Computed values

We ran r2SCAN+SOC on p-type carriers in magnesium cyanamide (P6$_3$/mmc) and found that its maximum PF/τ at 300 K is 14 ×10¹⁰ W/(m K² s), its maximum PF/τ at 600 K is 39 ×10¹⁰ W/(m K² s) and its maximum PF/τ at 900 K is 62 ×10¹⁰ W/(m K² s).